First-principles data

Task: estimate the HSE06-D3(BJ)//r²SCAN+rVV10 result for the reaction O-Hf(C5H5)(NMe2)2* + N2H4 → O-Hf(C5H5)(NMe2)(NHNH2)* + HNMe2 (co-reactant's ligand exchange; following O-H* + HfCp(NMe2)3 → O-Hf(C5H5)(NMe2)2* + HNMe2; the grafted Hf is bonded to one O of the surface) on α-cristobalite SiO₂(101) surface with a single-silanol density of 4.9 nm⁻² (lateral cell area of 1.63 nm²) (remark: r2SCAN+rVV10 missed its lab check on barriers; a lower path may exist).
Answer: activation barrier (from the adsorbed state) 1.42 eV, transition-state energy (relative to the separated reactants) 0.54 eV and reverse barrier (from the adsorbed products) 1.07 eV